First-principles data

r2SCAN meta-GGA run on Hf3GeC2 [P6_3/mmc] finished: net magnetic moment = 0.00 μB per atom
r2SCAN meta-GGA run on Nb5Si3B [P6_3/mcm] finished: formation energy = -0.75 eV per atom
r2SCAN meta-GGA run on (118) Pb3Cu6ZnFe2S12 surface [I-4] finished: surface energy = 0.37 J/m²
r²SCAN+U run on Co2Mn3O8 [Pmn21] finished: shear modulus = 68 GPa, Young's modulus = 180 GPa
Boltzmann equation in r²SCAN+U, with Mg's mass set to 65.4 run on Mg2Sn3O8 [P6_3mc], temperature: 300, mass of: Mg, mass: 65.4 finished: mean lattice thermal conductivity at 300 K by the Boltzmann equation in r2SCAN+U, with one element's mass changed = 8.74 W/(m K), lattice thermal conductivity in its best direction at 300 K by the Boltzmann equation in r2SCAN+U, with one element's mass changed = 10.21 W/(m K), lattice thermal conductivity in its worst direction at 300 K by the Boltzmann equation in r2SCAN+U, with one element's mass changed = 5.81 W/(m K), ratio of the best direction's lattice thermal conductivity to the worst's at 300 K by the Boltzmann equation in r2SCAN+U, with one element's mass changed = 1.76, mean lattice thermal conductivity with one isotope of each element at 300 K by the Boltzmann equation in r2SCAN+U, with one element's mass changed = 8.94 W/(m K), mean width of the phonons, as a share of their frequency, at 300 K by the Boltzmann equation in r2SCAN+U, with one element's mass changed = 1.34 %
r²SCAN+rVV10 run on Li2SrBi2 [P4/nmm] finished: shear modulus = 18 GPa, Young's modulus = 46 GPa
AMSET without the carriers' screening of phonons (r²SCAN's bands fitted to HSE06's, with spin-orbit coupling) run on Zn2TeS [Cm] finished: share of polar phonons in the pure crystal's scattering of holes at 600 K = 90 %, ratio of the best axis's peak power factor with holes at 600 K by AMSET to the worst axis's at that doping = 54.3, peak power factor with holes at 600 K by AMSET along the best axis = 31.3 μW/(cm K²), conductivity with 10¹⁹ holes per cm³ at 600 K by AMSET = 28 S/cm, mobility with 10¹⁹ holes per cm³ at 600 K by AMSET = 17 cm²/(V s)
r²SCAN+U run on pyroxene CaNiGe2O6 finished: free path beyond which half of the heat is carried at 300 K by the Boltzmann equation in r2SCAN+U = 26.7 nm, share of the heat-carrying phonons' scattering that is by four-phonon collisions at 300 K by the Boltzmann equation in r2SCAN+U = 6.9 %
r2SCAN meta-GGA run on Ag6Pb3ZnFe2S12 [I-4] (remark: the magnetic order is undecided) finished: net magnetic moment = 0.34 μB per atom
r2SCAN meta-GGA run on Y4Zr3O12 [P-1] finished: net magnetic moment = 0.00 μB per atom
r2SCAN meta-GGA run on CoPt3Bi8 [P2/m] finished: plasma energy in r2SCAN = 3.84 eV, resistivity at 300 K of a square wire 8 nm wide in r2SCAN = 37.1 μΩ cm, phonon-limited resistivity at 77 K by Ziman's formula in r2SCAN = 4.05 μΩ cm, Drude lifetime of the electrons at 300 K in r2SCAN = 16.8 fs, rise of the phonon-limited resistivity with temperature at 300 K in r2SCAN = 0.346 % per K, ratio of the highest to the lowest resistivity by direction in r2SCAN = 1.51
DD-r²SCANH with spin-orbit coupling run on CsAgO [I4/mmm] finished: calculated band gap = 3.86 eV